First-principles data

Calculations on bismuth on a lattice site in Na (elemental sodium) in Im-3m (1 in 32) with DFT-LDA (remark: doubtful: the k-mesh, or the interpolation on it, may be too coarse) yield a density of states within about 0.4 eV of the Fermi level of 0.472 states/eV per atom.
With r²SCAN, we obtain for the Nb4Sn3(101) surface in I4/mmm (10.6 Å film) a surface energy of 1.81 J/m².
With DD-r2SCANH, we obtain for Cs4Cl3Br in Cmmm a calculated widest gap near the Fermi level of 7.857 eV and a calculated gap between filled and empty levels of 7.857 eV.
With mBEEF, we obtain for magnesium replacing calcium in Ca2PdCuP2 in P-6m2 (1 in 18) (remark: doubtful: it includes the strain energy of another functional's geometry) a substitution energy of 1.67 eV.
Calculations on Hf4MnRh3 in P4/mmm with HSE yield a density of states within about 0.4 eV of the Fermi level of 0.478 states/eV per atom.
With GGA-PBEsol, we obtain for the SrAgIn(10-10) surface in P-62m (20.2 Å film) a surface energy of 0.76 J/m².
Calculations on iodine replacing tellurium in HfTaSe3Te in P3m1 (1 in 4) with HSE06+D3(BJ) (remark: doubtful: it includes the strain energy of another functional's geometry) yield a substitution energy of -0.73 eV.
Calculations on AlGe13C2 in Cm (middle pair) with PET-MAD-S 1.6 (machine-learned potential) yield an interaction energy of the pair (negative for attraction) of 0.062 eV.
With TM, we obtain for a neutral Ag-on-Sn antisite (site 2 of 3) in AgSn5 in Fmmm (24-atom cell) a density of states within about 0.4 eV of the Fermi level of 0.464 states/eV per atom.
With r²SCAN, we obtain for hafnium replacing niobium in ScNbO4 (scandium orthoniobate) in Pnc2 (1 in 4) a net spin moment of the cell of 1 μB and a largest spin moment on one atom of 0.251 μB.
With r2SCAN+D3(BJ)+SOC, we obtain for the (010) surface of TiRuSi in Pnma (5.9 Å film) a density of states within about 0.2 eV of the Fermi level of 0.681 states/eV per atom.
With HSE, we obtain for carbon replacing phosphorus (site 3 of 3) in InAl3P3As in Pmm2 (1 in 12) (remark: doubtful: it includes the strain energy of another functional's geometry) a substitution energy of 3.20 eV.
Calculations on the RbHgTlCl6(11-20) surface in P312 (13.6 Å film) with GGA-PBEsol yield an electron affinity of 5.10 eV.
Calculations on a neutral Nb-on-Ta antisite in TaNb2W3C3 in P3m1 (36-atom cell, from the pure elements) with SG4 (remark: doubtful: it includes the strain energy of another functional's geometry) yield a defect formation energy of 0.07 eV.
With r²SCAN, we obtain for As substituting for Te (next to 1 Cd and 3 Hg) in Cd3Hg2SeTe4 in R3m (1 in 16) a substitution energy of 1.02 eV.
Calculations on a neutral interstitial hydrogen atom in CsGaP in Immm (30-atom cell, from the pure elements) with r²SCAN yield a defect formation energy of -0.06 eV.